Calculated properties

Electrons in the conduction band of Ag3CrO4F (P-43m) was studied in r2SCAN+SOC (remark: The undoped crystal's own electrons and holes change the coefficient by 10 μV/K or more up to 10¹⁸ per cm³ at 900 K, and the second set's often at heavier doping and lower temperature too. Those values hang on the gap, and on giving electrons and holes the same relaxation time. r2SCAN usually makes a gap too narrow. HSE06 gives these bands a gap of 2.45 eV), where its thermopower at 600 K for a doping level of 1e+18 cm⁻³ equals -782 μV K⁻¹, its thermopower at 600 K for a doping level of 1e+19 cm⁻³ equals -584 μV K⁻¹, its thermopower at 600 K for a doping level of 1e+20 cm⁻³ equals -386 μV K⁻¹ and its thermopower at 600 K for a doping level of 1e+21 cm⁻³ equals -201 μV K⁻¹.
Holes in MgCdTe2 (R3m) was studied in r2SCAN+SOC, where its thermopower at 600 K for a doping level of 1e+18 cm⁻³ equals 583 μV K⁻¹, its thermopower at 600 K for a doping level of 1e+19 cm⁻³ equals 387 μV K⁻¹, its thermopower at 600 K for a doping level of 1e+20 cm⁻³ equals 207 μV K⁻¹ and its thermopower at 600 K for a doping level of 1e+21 cm⁻³ equals 69 μV K⁻¹.
Valence-band holes in MgBeS2 (I-42d) was studied in r2SCAN+SOC, where its thermopower at 600 K for a doping level of 1e+18 cm⁻³ equals 725 μV K⁻¹, its thermopower at 600 K for a doping level of 1e+19 cm⁻³ equals 527 μV K⁻¹, its thermopower at 600 K for a doping level of 1e+20 cm⁻³ equals 333 μV K⁻¹ and its thermopower at 600 K for a doping level of 1e+21 cm⁻³ equals 159 μV K⁻¹.
Within r2SCAN+SOC, valence-band holes in In2AlSb3 (I-4m2) (remark: The undoped crystal's own electrons and holes change the coefficient by 10 μV/K or more up to 10¹⁹ per cm³ at 900 K, and the second set's often at heavier doping and lower temperature too. Those values hang on the gap, and on giving electrons and holes the same relaxation time. r2SCAN usually makes a gap too narrow. HSE06 gives these bands a gap of 0.70 eV) is found to have a thermopower at 600 K for a doping level of 1e+18 cm⁻³ of 490 μV K⁻¹, a thermopower at 600 K for a doping level of 1e+19 cm⁻³ of 308 μV K⁻¹, a thermopower at 600 K for a doping level of 1e+20 cm⁻³ of 146 μV K⁻¹ and a thermopower at 600 K for a doping level of 1e+21 cm⁻³ of 52 μV K⁻¹.
Electrons in the conduction band of maldonite (Au2Bi) was studied in r2SCAN+SOC (remark: The undoped crystal's own electrons and holes change the coefficient by 10 μV/K or more up to 10²¹ per cm³ at 300 K, up to 10²¹ at 600 K and up to 10²¹ at 900 K, and the second set's often at heavier doping and lower temperature too. Those values hang on the overlap, and on giving electrons and holes the same relaxation time. r2SCAN can close a real gap), where its thermopower at 600 K for a doping level of 1e+18 cm⁻³ equals -1 μV K⁻¹, its thermopower at 600 K for a doping level of 1e+19 cm⁻³ equals -1 μV K⁻¹, its thermopower at 600 K for a doping level of 1e+20 cm⁻³ equals -1 μV K⁻¹ and its thermopower at 600 K for a doping level of 1e+21 cm⁻³ equals -4 μV K⁻¹.
Electrons in the conduction band of tribarium silicate (P-43m) was studied in HSE06+SOC, where its thermopower at 600 K for a doping level of 1e+18 cm⁻³ equals -472 μV K⁻¹, its thermopower at 600 K for a doping level of 1e+19 cm⁻³ equals -278 μV K⁻¹ and its thermopower at 600 K for a doping level of 1e+20 cm⁻³ equals -108 μV K⁻¹.
Holes in Cs2PdF6 (Fm-3m) was studied in HSE06+SOC (remark: The holes are so heavy that they may hop rather than move in bands, which the calculation assumes), where its thermopower at 600 K for a doping level of 1e+18 cm⁻³ equals 913 μV K⁻¹, its thermopower at 600 K for a doping level of 1e+19 cm⁻³ equals 714 μV K⁻¹, its thermopower at 600 K for a doping level of 1e+20 cm⁻³ equals 516 μV K⁻¹ and its thermopower at 600 K for a doping level of 1e+21 cm⁻³ equals 320 μV K⁻¹.
Within r2SCAN+SOC, electrons in RbCaH3 (Pm-3m) is found to have a thermopower at 600 K for a doping level of 1e+18 cm⁻³ of -596 μV K⁻¹, a thermopower at 600 K for a doping level of 1e+19 cm⁻³ of -398 μV K⁻¹, a thermopower at 600 K for a doping level of 1e+20 cm⁻³ of -208 μV K⁻¹ and a thermopower at 600 K for a doping level of 1e+21 cm⁻³ of -67 μV K⁻¹.